Computed values

Crystal, Symmetry, Case, Method, Remark, Result
ZrSeTe, C2/m, "ε = +1.6% along [100], all other strain components zero", r2SCAN+rVV10, -, lowest q = 0 optical phonon frequency ν_opt (minus sign if imaginary) 64.00 cm^-1
ε-indium sulfide, -, biaxially strained by -3% in the (11-20) plane, r2SCAN meta-GGA, -, energy relative to the unstrained structure 15.67 meV/atom; average in-plane stress (σ_xx + σ_yy)/2 (tensile > 0) -3.869 GPa
CaPdAl6, P4/mmm, -, SG4, without LO-TO splitting, highest-frequency Γ mode without LO–TO splitting 404 cm^-1
CsBC, P-6m2, -, r2SCAN meta-GGA, -, lowest q = 0 optical phonon frequency ν_opt (minus sign if imaginary) 123.9 cm^-1
zinc aluminum bismuth oxide Zn2AlBiO6, R3, -, DFT (PBEsol), -, Hill-averaged shear modulus G_H 77.51 GPa; Young's modulus E in the Hill approximation 203.2 GPa; c11 316.3 GPa; c12 144.5 GPa; c13 113.6 GPa
WTaTiC3, P-6, -, DFT (PBEsol), without LO-TO splitting, highest-frequency Γ mode without LO–TO splitting 675 cm^-1
Cu-Sn compound CuSn2, Fm-3m, -, M06-SX, -, V/N 22.1 Å3/atom
Al4SeS3Cl4, P1, -, MACE-MPA-0+D3(BJ) (machine-learned potential), -, enthalpy of formation -1.37 eV per atom